[HSE06 hybrid DFT] ZnCu2SiS4 [P21/c, #14], non-spin-polarized: formation energy = -0.66 eV/atom
[r2SCAN+rVV10] CaMgTe2 [I-42d]: formation energy = -1.30 eV/atom